Simulation summary

- Pca2_1 HfO2 (101) slab in vacuum (8 cation layers), polar axis c, with 1 × (O replaced by 2 F) on each face per 36 Å² cell: r2SCAN+rVV10 (remark: not checked against measurements; it may have no barrier to the lower form; only metastable) ratio of mid-film to bulk polar displacement along the bulk polar direction 51 %, mid-film cation–anion polar displacement (in-plane magnitude) 0.151 Å, polar displacement Δz (cation minus anion) in the central layers of the slab, toward the positive surface 0.062 Å
- Pca2_1 ZrO2 (111) slab in vacuum (5 cation layers), polar axis c, with 4 H2O taken up on each face and 1 × (H⁺ taken off on the positive face and H⁺ added on the negative face) per 46 Å² cell: r2SCAN+rVV10 (remark: not checked against measurements) ratio of mid-film to bulk polar displacement along the bulk polar direction 105 %, mid-film cation–anion polar displacement (in-plane magnitude) 0.243 Å, polar displacement Δz (cation minus anion) in the central layers of the slab, toward the positive surface 0.181 Å
- Pca2_1 Hf0.5Zr0.5O2 (101) slab in vacuum (12 cation layers), polar axis c, Hf and Zr in alternate planes, with 1 × (F⁻ added on the positive face and O replaced by F on the negative face) per 37 Å² cell: r2SCAN+rVV10 (remark: not checked against measurements) ratio of mid-film to bulk polar displacement along the bulk polar direction 108 %, mid-film cation–anion polar displacement (in-plane magnitude) 0.220 Å, polar displacement Δz (cation minus anion) in the central layers of the slab, toward the positive surface 0.220 Å